With r²SCAN+rVV10, we obtain for one H2O molecule in a-TiSi2O6 (at one cell's bottleneck, in a ring of 4 Ti, 6 Si and 10 O atoms, centred 2.05 Å from the nearest atom of the undisturbed glass, closest contact H to O 1.82 Å, at the transition state) (remark: a learned potential made the glass; a lower path may be missing) a highest harmonic frequency from the guest-only partial Hessian of 3700 1/cm, a 2nd highest harmonic normal-mode frequency of the gas species with the glass network fixed of 3510 1/cm, an ω_harm of the guest (3rd highest mode, fixed host) of 1570 1/cm, a 4th highest guest harmonic frequency in the frozen-host approximation of 700 1/cm, a 5th highest guest harmonic frequency in the frozen-host approximation of 650 1/cm and a 6th highest guest harmonic frequency in the frozen-host approximation of 510 1/cm.
With r²SCAN+rVV10, we obtain for one CO molecule in a-GeSe2 (static, min.-energy site, 1 cell, d(center–nearest atom) = 3.63 Å in pristine glass, min. contact d(C···Se) = 3.45 Å) (remark: a learned potential made the glass) a highest harmonic frequency from the guest-only partial Hessian of 2160 1/cm, a 2nd highest harmonic normal-mode frequency of the gas species with the glass network fixed of 120 1/cm, an ω_harm of the guest (3rd highest mode, fixed host) of 100 1/cm, a 4th highest guest harmonic frequency in the frozen-host approximation of 80 1/cm, a 5th highest guest harmonic frequency in the frozen-host approximation of 70 1/cm and a 6th highest guest harmonic frequency in the frozen-host approximation of 50 1/cm.